Formula, Space group, Method, V_zz(Sr) [×10²¹ V/m²], Asymmetry parameter of the electric field gradient at Sr, Absolute value of eQV_zz/h at the strontium nucleus [MHz], Maximum strontium nuclear quadrupole resonance (NQR) frequency [MHz]
Sr-Ir-In compound SrIrIn3, P21/m, r2SCAN, 5.38, 0.30, 39.7, 6.56